First-principles data

orthorhombic germanium monosulfide, uniaxially strained by -2% along [001] | GLLB-SC | electron effective mass m*: 0.27 m_e